Within r²SCAN, Ir2CuPd intermetallic (F222) (remark: doubtful) is found to have a mixing energy relative to IrCu and IrPd in the I41/amd structure of -32.75 meV atom⁻¹.